First-principles data

Within v2-sregTM, the (110) surface plane of Co2ZnGe (cobalt zinc germanide) (space group P4/mmm) (slab thickness = 8.0 Å) is found to have a density of states N(E) averaged over approximately E_F ± 0.2 eV of 0.791 states/eV per atom.
The (001) surface plane of LaCrF6 (lanthanum chromium fluoride) (space group Fm-3m) (slab thickness = 8.4 Å) was studied in r2SCAN meta-GGA, where its ionization potential equals 6.73 eV.
Within HSEsol, LaCo2AsN(100) (space group Cmcm) (slab thickness = 3.7 Å) (remark: doubtful: this k-mesh is coarse for a metal) is found to have an electron work function of 3.39 eV.
Within mBEEF, an Al substitutional on Cu in tetragonal SrCuO2 (x_Al = 25%) (remark: doubtful: the average over energy may be far from the value at the Fermi level itself, and can even change the other way) is found to have a density of states N(E) averaged over approximately E_F ± 0.4 eV of 0.126 states/eV per atom.
A neutral Fe vacancy in Fe-Ir-Rh-Pd compound FeIrRhPd (space group P4mm) (pure-element reservoirs, 32-atom supercell) was studied in r2SCAN meta-GGA, where its energy of formation equals 1.63 eV.
Within MACE-MPA-0 (machine-learned potential), neutral Ti on the Sc site in Sc-Ti-Mn compound ScTiMn4 (space group F-43m) (pure-element reservoirs, 24-atom supercell) is found to have an energy of formation of -0.51 eV.
The (100) surface plane of Zr3GaO (zirconium gallium oxide) (space group Cmcm) (slab thickness = 6.9 Å) was studied in DFT-LDA, where its electron work function equals 3.47 eV.
Within r2SCAN meta-GGA, a (001)-cut slab of Mo-Ni compound MoNi2 (~11 Å thick, outermost Ni replaced by Pt) is found to have an electron work function of 4.67 eV.
Within HSEsol, the (110) surface of TiMoGe4 (space group F222) (6.4 Å film) is found to have an electron work function of 4.50 eV.
Within HSEsol, the (110) surface plane of Ti-Mo compound Ti4Mo3 (space group C2/m) (slab thickness = 8.0 Å) is found to have a density of states N(E) averaged over approximately E_F ± 0.2 eV of 0.783 states/eV per atom.
Within r2SCAN+rVV10, Pb substituting for Mn in Sr2Mn2O5 (space group Pbam) (1 in 8) (remark: not the ground state) is found to have a substitutional energy of 3.68 eV.
Neutral C on the Zn site in SrZnC2N4 (space group P21/m) (pure-element reservoirs, 32-atom supercell) was studied in MACE-MPA-0 (machine-learned potential), where its energy of formation equals 2.59 eV.
the Mg-Tb compound Mg3Tb (space group Fm-3m) was studied in v2-sregTM, where its net spin moment equals 1.45 μB/atom.
A Bi substitutional on Se (site 2 of 4) in TaMo4S6Se4 (space group Cm) (on 1 of 8 sublattice sites) was studied in rVV10, where its density of states N(E) averaged over approximately E_F ± 0.4 eV equals 0.371 states/eV per atom.
Within DFT (PBEsol), a neutral Y-on-Al antisite (5-fold site) in YAl6 (space group P4/nbm) (28-atom cell, Al-rich) is found to have an energy of formation of 0.87 eV.
Within HSE06 hybrid DFT, TaCuGe (tantalum copper germanide) (space group Pnma) is found to have a computed band gap of 0.00 eV.